Simulation summary

[r2SCAN with HSE06 band edges] α-O3SiSr [C2/c, No. 15], O self-interstitial, in the growth that favours it most: formation energy with Fermi level at valence band top (charge +1) = 1.55 eV, formation energy with Fermi level at valence band top (charge 0) = 2.51 eV, formation energy with Fermi level at valence band top (charge -1) = 5.47 eV, formation energy with Fermi level at valence band top (charge -2) = 8.61 eV
[r2SCAN+rVV10] orthorhombic HfSe5 [Cmcm, No. 63]: shortest contact between layers = 3.94 Å
[r2SCAN] HfRh [Pm-3m], (100) surface, ending in Hf over Rh: work function = 4.33 eV
[r2SCAN] monoclinic ZnSO4·H2O [C2/c, No. 15], (010) facet, top layer a half-occupied layer of Zn, then 2 O: surface energy = 0.56 J/m2
[r2SCAN with HSE06 band edges] orthorhombic CuMgP [Pnma, No. 62], Mg-site Ni, in the growth that favours it most (remark: further charges may be stable): formation energy with Fermi level at valence band top (charge 0) = 1.35 eV, formation energy with Fermi level at valence band top (charge -1) = 1.49 eV, formation energy with Fermi level at valence band top (charge -2) = 2.00 eV
[r2SCAN] orthorhombic MgO2Sr [Pnma, No. 62], (100) facet, top layer Mg (out of SrMg), then a half-occupied layer of O, Sr (out of SrMg), O, O, SrMg, 2 O, SrMg and O: empty surface states below conduction bottom = 1.47 eV, tensile surface stress averaged over directions = 0.0 N/m
[r2SCAN with HSE06 band edges] tetragonal GeN4SiZn2 [I-4, No. 82], H in an interstitial position, in the growth that favours it most: formation energy with Fermi level at valence band top (charge +1) = -0.48 eV, formation energy with Fermi level at valence band top (charge -1) = 6.12 eV
[DD-RSH-CAM] monoclinic DyI3O9 [P21/c, No. 14], O self-interstitial (remark: 4f levels left out): transition level above valence band (+3/+2) = 0.66 eV, transition level below conduction band (+3/+2) = 5.66 eV, transition level above valence band (+2/0) = 2.46 eV, transition level below conduction band (+2/0) = 3.86 eV, transition level above valence band (0/-1) = 3.53 eV, transition level below conduction band (0/-1) = 2.79 eV